Computed values

| formula | system | method | result |
|---|---|---|---|
| gas-phase product complex Co(N(CH₃)₂)(CO)₃·CH₃CHCH₂ from the protonolysis Co(CH₂CHCH₂)(CO)₃ + HN(CH₃)₂ | multiplicity: singlet | ωB97X-V | Co–C separation for the bond that undergoes scission in the reaction 2.13 angstrom; Mayer bond order of the reaction's scissile Co–C bond 1.08; H–N separation for the bond that undergoes scission in the reaction 4.31 angstrom; Mayer bond order of the reaction's scissile H–N bond 0.00; Co-N internuclear distance for the bond formed in going from reactants to products 1.98 angstrom; Mayer bond order for the cobalt–nitrogen bond established in the course of the reaction 0.76 |
| reaction of Co(CH₂CHCH₂)(CO)₃ with HI to form CoI(CO)₃ and CH₃CHCH₂ in the gas phase | - | ωB97X-D3(BJ) | distance between the Co and C atoms of the reacting bond in the first reactant 1.99 angstrom; BO_Mayer(Co–C) of the reacting bond in reactant 1 1.93; Hirshfeld partial charge on the Co atom of the first reactant -0.02 e; internuclear distance of the reacting H–I bond in the second reactant 1.61 angstrom; Mayer bond order (MBO) of the reactive H–I bond in the second reactant 0.99 |